Computed values

DFT-PBEsol run on K2CdZnBi2 [P-6m2] finished: energy of formation = -0.25 eV per atom
DFT-PBE run on Au8In3Bi [P-6m2] finished: energy of formation = -0.03 eV per atom